According to PBEsol, CaAgCu4 (#216) has a DOS near E_F (about ±0.4 eV) of 0.418 states/eV per atom. According to r2SCAN-L, Ta2MoGe2Si4 (C2) has a DOS near E_F (about ±0.4 eV) of 0.311 states/eV per atom. According to r2SCAN+D3(BJ), vanadium replacing Ti (site 2 of 2) in TiTaRu2 (#65) (1/6 substitution) has a DOS near E_F (about ±0.4 eV) of 0.803 states/eV per atom. At the SG4 level, the point defect V_Ta[0] in Ta2Ni9Al (#123) (supercell of 48 atoms) shows a DOS near E_F (about ±0.4 eV) of 0.371 states/eV per atom.